Computed values

Compound; Symmetry; Method; Tuned percentage of short-range HF exchange [%]; Spread of the Wannier function used for tuning [Å²]
Ag2RbPS4; I-42m, No. 121; an optimally tuned hybrid (PBE-based); 30.1; 3.12